Computed values

[r²SCAN-L] tetragonal AlFeO4 [#109], neutral iron-on-aluminum antisite defect, 36-atom supercell (remark: not the ground state): total magnetic moment per cell = 19 μ_B, largest atomic spin magnetic moment = 2.022 μ_B
[PBEsol+DMFT] hexagonal VTa3N4 [#187], (11-20)-oriented surface, film 4.3 angstroms in thickness: maximum long-time d-shell magnetic moment in the paramagnetic phase = 0.427 μ_B, maximum equal-time d-shell moment = 1.804 μ_B, mass enhancement m*/m = 1.133
[r²SCAN+rVV10] Co2Ni3Cu [P-3m1], neutral Ni vacancy, 36-atom cell: N(E) within ~0.4 eV of E_F = 0.962 states/eV per atom, spin polarisation in the vicinity of the Fermi level = -70.50 %, total magnetic moment per cell = 33.47 μ_B, largest atomic spin magnetic moment = 2.023 μ_B
[hybrid DFT (HSE06)] trigonal Ni2Pd [#164], (10-10)-oriented surface, film 6.7 angstroms in thickness: E_vac − E_F = 4.38 eV
[PBEsol+DMFT] orthorhombic Zn6Au8TiHf [#65]: maximum long-time d-shell magnetic moment in the paramagnetic phase = 0.395 μ_B, maximum equal-time d-shell moment = 1.688 μ_B, mass enhancement m*/m = 1.132
[SOGGA] beta-CrRbCl3, (100)-oriented surface, film 12.0 angstroms in thickness (remark: not the ground state): VBM depth below vacuum = 3.38 eV
[DFT (PBEsol)] tetragonal ordered CdS0.8Se0.2 [#82]: electron band mass = 0.10 m₀
[DFT (r2SCAN)] hexagonal Ir3Ru3V2 [#187], neutral iridium-on-vanadium antisite defect (site 2 of 2), 24-atom supercell: N(E) within ~0.4 eV of E_F = 0.759 states/eV per atom
[HSE12s] cubic InIr2Sc [#225]: N(E) within ~0.4 eV of E_F = 0.180 states/eV per atom
[DFT (PBEsol)] rock-salt SrS [Fm-3m], (001) surface, 17.9 Å film: electron affinity = 2.25 eV
[DFT (PBEsol)] tetragonal ordered Mg0.5Hg0.5Te [#115], neutral magnesium monovacancy, pure-element reservoirs, 32-atom supercell (remark: doubtful): E_f = 3.08 eV
[DFT-LDA] trigonal SrGeTeO6 [#149], (11-20)-oriented surface, film 10.2 angstroms in thickness: electron affinity = 5.25 eV
[DFT (r2SCAN)] Sc3SbSe2 [C2/c]: shortest interatomic distance = 2.730 Å
[OFR2] hexagonal Sn2GaY6 [#189] (remark: doubtful: it includes the strain energy of another functional's geometry): formation enthalpy = -0.60 eV/atom
[r²SCAN+SOC] purple plague (Al2Au), (311)-oriented surface, film 5.4 angstroms in thickness: surface energy = 1.61 J m-2
[hybrid DFT (HSE06)] tetragonal WO3 [#130], lithium atom occupying a tungsten lattice site, on 1 of 8 sublattice sites (remark: doubtful): total magnetic moment per cell = 2.999 μ_B
[DFT (PBEsol)] orthorhombic Ir4Ti4LuGd [#65]: mixing energy relative to GdTi2Ir2 and LuTi2Ir2 in the I4/mmm structure = -0.068 meV per atom, Poisson's ratio (Hill) = 0.394, aggregate compressional wave velocity V_P = 4.231 km s⁻¹, v_t (polycrystal) = 1.769 km s⁻¹, Θ_D (elastic) = 224.5 K
[hybrid DFT (HSE06)] monoclinic SnInAg5 [#15], neutral tin-on-indium antisite defect, 28-atom supercell: N(E) within ~0.4 eV of E_F = 0.231 states/eV per atom
[PET-OMAD-S (machine-learned potential)] chalcopyrite-type ZnSiP2, chlorine atom occupying a phosphorus lattice site, on 1 of 16 sublattice sites: substitution energy E_sub = 1.31 eV
[rev-vdW-DF2] monoclinic ordered Al0.5In0.5Se [#8]: formation enthalpy = -0.63 eV/atom
[DFT (PBEsol)] tetragonal Zn3NbZr4 [#123], vanadium atom occupying a niobium lattice site, on 1 of 4 sublattice sites: substitution energy E_sub = 0.25 eV
[LAK] monoclinic Cd2MgS3 [#8], neutral sulfur monovacancy (site 1 of 6), pure-element reservoirs, 36-atom supercell (remark: doubtful: it includes the strain energy of another functional's geometry): E_f = 4.07 eV
[v2-sregTM] monoclinic CuP4 [#14], (010)-oriented surface, film 7.3 angstroms in thickness: N(E) within ~0.2 eV of E_F = 0.326 states/eV per atom
[DFT-LDA] tetragonal AlPdMg4 [#97], (100)-oriented surface, film 10.1 angstroms in thickness (remark: doubtful): N(E) within ~0.2 eV of E_F = 0.455 states/eV per atom